First-principles data

When Ge3 La1 Rh1 (I4mm, no. 107) is calculated with r²SCAN, the minimum optical phonon frequency ω<sub>min</sub> at the Γ point (imaginary modes negative) is 99.82 cm⁻¹.
When Be3 Mg1 Se1 Te3 (R3m, no. 160) is calculated with GFN1-xTB (tight binding), the minimum optical phonon frequency ω<sub>min</sub> at the Γ point (imaginary modes negative) is 50.05 cm⁻¹.